GGA-PBEsol run on Hf3IrPdIn3 (space group No. 174), +2% biaxial strain parallel to (11-20), zero out-of-plane strain finished: mean density of states in a window of roughly ±0.2 eV centred on E_F = 0.405 states/eV per atom, mean in-plane stress (negative in compression) = 5.194 GPa
GGA-PBEsol run on LaCdPS (space group No. 166) finished: volume per atom = 24.0 Å^3/atom
SOGGA run on Sc3AuIn2 (space group No. 123) finished: volume per atom = 20.6 Å^3/atom
HSE run on ZrTaPt8 (space group No. 65) finished: calculated bandgap = 0.00 eV
PET-MAD-S 1.6 (machine-learned potential) run on TaCrW2C3 (space group R3m), at 9 GPa finished: volume per atom = 10.6 Å^3/atom
GAM run on MgMn3SeTe3 (space group No. 38) (remark: not the ground state) finished: hole eff. mass (directional harmonic avg.) = 0.261 m0, maximum atom-resolved spin moment = 4.498 Bohr magnetons
r²SCAN run on HfZrSi2O8 (space group P-42m) finished: median optical excitation energy = 9.806 eV
GGA-PBEsol run on NbIr2Al6 (space group No. 69) finished: E_form = -0.52 eV per atom
HSE run on Nb7Ru (space group No. 139) finished: calculated bandgap = 0.00 eV
GGA-PBEsol run on Mg4Zn2S3Te3 (space group No. 156) finished: E_form = -0.92 eV per atom
GGA-PBEsol run on Ru3Cu2 (space group No. 166) finished: elastic stiffness constant C33 = 412.8 GPa, elastic stiffness constant C44 = 89.77 GPa, ν (Hill average) = 0.311, polycrystalline longitudinal sound velocity = 5.943 km/s, v_t (polycrystal) = 3.110 km/s, Debye temperature Θ_D from the average sound velocity = 442.4 K
PET-OMat-S (machine-learned potential) run on Pt5Li (space group No. 123), lattice fixed to that of Pt5Cu finished: arithmetic mean of the Voigt and Reuss shear moduli = 46.02 GPa, Hill-averaged Young's modulus = 122.1 GPa, elastic stiffness constant C11 = 275.0 GPa, elastic stiffness constant C12 = 77.20 GPa, elastic stiffness constant C13 = 103.3 GPa, elastic stiffness constant C33 = 99.48 GPa
r²SCAN run on Lu2NiIrAl4 (space group No. 38), under biaxial strain of +3% in the (010) plane finished: distance from nickel to the furthest atom in its first coordination sphere = 3.007 Å, strain component in the direction normal to (010) = -2.615 %
MACE-MPA-0 (machine-learned potential) run on Ta2Sn3S6Se4 (space group P3m1) (remark: doubtful: it includes the strain energy of another functional's geometry) finished: E_form = -0.54 eV per atom
GGA-PBEsol run on VCo3Se6 (space group No. 148) finished: maximum atom-resolved spin moment = 1.331 Bohr magnetons
GGA-PBEsol run on Ir7In (space group No. 225), lattice fixed to that of Pt7In finished: polycrystalline longitudinal sound velocity = 4.744 km/s, v_t (polycrystal) = 2.714 km/s, Debye temperature Θ_D from the average sound velocity = 360.4 K